First-principles data

- rhombohedral ScSb₃Te₆(0001) (No. 166): r²SCAN+D4 E_vac − E_VBM 5.3 eV
- tetragonal ordered Mg₀.₂₅Hg₀.₂₅Cd₀.₅S(102) (No. 121): r²SCAN+rVV10 E_vac − E_VBM 6.3 eV
- rhombohedral CaHfO₃ (No. 148), temperature: 300, mass of: Ca, mass: 112.0: Boltzmann equation in r²SCAN, with Ca's mass set to 112 relative coherence contribution to the lattice thermal conductivity at 300 K (BTE, r2SCAN, one element's mass changed) 2.71 %, four-phonon contribution to the total scattering rate of heat-carrying phonons at 300 K with one element's mass modified (BTE, r2SCAN) 4.5 %, Λ50 at 300 K (phonon BTE, r2SCAN, mass of one element changed) 103.3 nm, κph,a (300 K, r2SCAN BTE, modified mass for one atomic species) 10.60 W/m-K, r2SCAN lattice thermal conductivity κ_lat in the b direction at 300 K from the Boltzmann transport equation with one element's mass altered 10.60 W/m-K, c-axis lattice thermal conductivity at 300 K from the Boltzmann transport equation in r2SCAN with the atomic mass of one element altered 8.17 W/m-K
- tetragonal TlAuS(001) (No. 137): DFT-r2SCAN E_vac − E_VBM 5.5 eV